Simulation summary

ZrNBr in R-3m, V on Zr's site by DD-RSH-CAM => transition level above valence band (+1/0) 1.07 eV, transition level below conduction band (+1/0) 1.83 eV
BaAg2MgV2O8 in P-3, F on O's site, site 2d at 1/3 2/3 0.98 by DD-RSH-CAM => transition level below conduction band (+1/0) 2.87 eV
La2IrPt3Sn4 in P-4m2, 193Ir Mössbauer spectrum by DFT (r2SCAN) => quadrupole splitting (Ir) -1.83 mm/s, field gradient Vzz (Ir) -11.9 ×10²¹ V/m², field gradient's asymmetry (Ir) 0.00
NaInTe2 in I4/mcm by MS2 => calculated least direct gap 1.13 eV
tetragonal Nb5W4Mn in P4/mmm, #123 by DFT (r2SCAN) => universal anisotropy index 0.63
rhombohedral Na3Bi3PaTe8 in R-3m, #166 by r²SCAN+rVV10 => mean Bader basin volume (Na) 10.3 Å³, mean Bader basin volume (Bi) 26.2 Å³, mean Bader basin volume (Pa) 23.6 Å³, mean Bader basin volume (Te) 47.3 Å³
Ti3VIr2 in P-3m1 by r²SCAN with spin–orbit coupling => magnetic anisotropy constant 0.48 MJ/m³, magnetic anisotropy energy 0.26 meV per magnetic atom
cubic Ta6MnIn in Pm-3, #200 by DFT (r2SCAN) => Curie temperature 791 K, mean field temperature 917 K, Curie Weiss temperature 917 K, magnon bandwidth 209 meV